Formula; Symmetry; Method; Mean Bader basin volume (Sr) [Å³]; Mean Bader basin volume (Ca) [Å³]; Mean Bader basin volume (Co) [Å³]
CoCaSr; No. 12; r2SCAN+rVV10; 32.9; 29.2; 39.7